Calculated properties

TiSi2 thermal ALD recipe (first pulse: TiI4, second pulse: SiH4, third pulse: H2, substrate: Si-terminated C54-TiSi2(111)), doses: 10 Pa for 2 s then 100 Pa for 10 s then 100 Pa for 10 s, with 5 s purges
functional: a mean-field microkinetic model on r2SCAN+rVV10//rev-vdW-DF2 (worse than guessing on published processes)
remark: this model missed its lab check; some by-products' volatility is assumed; saturation is unsure, as dense layers rebuild the surface; no growth of TiSi2; that may be false, as this functional puts deposition too far uphill
net Si GPC at 100 °C: 0.00 atoms/nm²
net Ti GPC at 100 °C: 0.00 atoms/nm²
net Si GPC at 200 °C: 0.073 atoms/nm²
net Ti GPC at 200 °C: 0.037 atoms/nm²

thermal ALD of TaSi2 on Si-terminated TaSi2(10-12) from Ta((CH3)3CN)(N(CH3)2)3, then SiH4, then H2, doses: 10 Pa for 2 s then 100 Pa for 10 s then 100 Pa for 10 s, with 5 s purges
functional: a mean-field microkinetic model on optB88-vdW//rev-vdW-DF2 (worse than guessing on published processes)
remark: this model missed its lab check; growth from the precursor alone may be false; the model has no sink for the precursor's carbon, so any that stays limits growth; saturation is unsure, as dense layers rebuild the surface; no growth of TaSi2, with solid SiC favoured; that may be false, as this functional puts deposition too far uphill
net Si GPC at 200 °C: 0.00 atoms/nm²
net Ta GPC at 200 °C: 0.00 atoms/nm²